| crystal | symmetry | case | functional | remark | result |
|---|---|---|---|---|---|
| Al3Os2 | I4/mmm, #139 | Al_Os-V_Os pair | RPBE | the same calculation in r2SCAN missed its lab check on diffusion in compounds; uses lower magnetic states in which it wasn't relaxed | effective defect formation energy in the stoichiometric compound at 300 °C 2.61 eV |
| Al3Zr4 | P6/mmm, #191 | aluminum monovacancy | r²SCAN | this method missed its lab check on diffusion in compounds | effective defect formation energy in the stoichiometric compound at 300 °C 2.11 eV |
| AlRu | Pm-3m, #221 | aluminum monovacancy | RPBE | the same calculation in r2SCAN missed its lab check on diffusion in compounds; its lowest form is Ru vacancy plus Ru on Al's site; uses lower magnetic states in which it wasn't relaxed | effective defect formation energy in the stoichiometric compound at 300 °C 2.37 eV |
| Ni3Si | Pm-3m, #221 | V_Ni-V_Si divacancy | GGA-PBEsol | the same calculation in r2SCAN missed its lab check on diffusion in compounds; uses lower magnetic states in which it wasn't relaxed | effective defect formation energy in the stoichiometric compound at 300 °C 3.85 eV |
| the Rh vacancy on Si-terminated MnP-type RhSi(011) | - | ideal cut, lowest-energy termination | r²SCAN | not checked against measurements | E_f,eff (300 °C, stoichiometric bulk reference) 1.41 eV |
| Hf vacancy on Al-terminated D022 Al3Hf(112) | - | most stable rearrangement of the surface atoms found with 1×1 periodicity | RPBE | not checked against measurements | E_f,eff (300 °C, stoichiometric bulk reference) 0.09 eV |
| SiTi | Pnma, #62 | silicon self-interstitial | r²SCAN | not checked against measurements | effective defect formation energy in the stoichiometric compound at 300 °C 4.38 eV |
| the Sc adatom on Sc-terminated CsCl-type ScAl(111) | - | ideal cut, lowest-energy termination | GGA-PBEsol | not checked against measurements; this ideal face wouldn't be stable in equilibrium | E_f,eff (300 °C, stoichiometric bulk reference) 0.87 eV |
| Mo3Si | Pm-3n, #223 | Mo_Si-V_Si pair | GGA-PBEsol | the same calculation in r2SCAN missed its lab check on diffusion in compounds | effective defect formation energy in the stoichiometric compound at 300 °C 4.83 eV |
| AlMo3 | Pm-3n, #223 | V_Mo-V_Al divacancy | RPBE | the same calculation in r2SCAN missed its lab check on diffusion in compounds | effective defect formation energy in the stoichiometric compound at 300 °C 5.91 eV |
| Al3Sc | Pm-3m | interstitial Sc | RPBE | not checked against measurements; its lowest form is Sc on Al's site plus Al interstitial | effective defect formation energy in the stoichiometric compound at 300 °C 3.85 eV; association energy (positive = bound) for Sc on Al's site and Al interstitial 0.50 eV |
| vacancy left by removing one Si atom from the Si-terminated (110) surface of C49 TiSi2 | - | most stable rearrangement of the surface atoms found with 1×1 periodicity | RPBE | not checked against measurements; uses lower magnetic states in which it wasn't relaxed; this form of the face wouldn't be stable in equilibrium | E_f,eff (300 °C, stoichiometric bulk reference) -0.17 eV |